DFT results

## In2Al2NP3 in Pmm2, -3% uniaxial deformation along [010]
PBEsol results
lowest ω_opt(Γ) (< 0 if imaginary): 62.06 cm^-1

## YV2Ga2 in I4/mmm
HSE06 results
lowest ω_opt(Γ) (< 0 if imaginary): 138.5 cm^-1

## zincblende MgSe, biaxial ε_∥ = +2.4%, (111) plane
r²SCAN+D3(BJ) results
lowest ω_opt(Γ) (< 0 if imaginary): 265.6 cm^-1
mean electronic dielectric constant ε_∞: 4.250
mean long-wavelength refractive index: 2.062
birefringence (n_e − n_o): -0.010
observed: unstrained MgSe (phase not stated): refractive index 2.42 (at 589 nm); unstrained MgSe (rock salt, Fm-3m): electronic permittivity 5.9

## Ir-Ga-Al compound Ir2GaAl in P4/mmm
PBEsol results
lowest ω_opt(Γ) (< 0 if imaginary): 90.97 cm^-1
phonon-induced electrical resistivity parallel to the basal plane at 300 K: 8.233 micro-ohm cm
phonon-limited resistivity along the c axis at 300 K: 9.633 micro-ohm cm
λ_e-ph: 0.168
average distance an electron travels between collisions at 300 K: 32.47 nm

## Hf2GeTiO8 in Cmmm
PBEsol results
lowest ω_opt(Γ) (< 0 if imaginary): -71.86 cm^-1

## SnSiGe2 in P3m1, +3% uniaxial strain along [1-100]
PBEsol results
remark: doubtful: differences from other cells or methods may come from unequal k-meshes, smearings or other settings
lowest ω_opt(Γ) (< 0 if imaginary): 32.44 cm^-1

## barium ruthenium carbide BaRu2C2 in I4/mmm
PET-OMat-S (machine-learned potential) results
lowest ω_opt(Γ) (< 0 if imaginary): 23.15 cm^-1

## BaSrCa2P2O in I4mm, -1% uniaxial deformation along [001]
r²SCAN results
lowest ω_opt(Γ) (< 0 if imaginary): 82.12 cm^-1